Calculated properties

We ran PET-MAD, in a cluster expansion on structures that the potential relaxed and DFT didn't on As1 O6 Sb3 in No. 4 (pair: As Sb) and found that its chemical ordering energy from a cluster expansion fitted to a machine-learning potential is 12 meV atom⁻¹.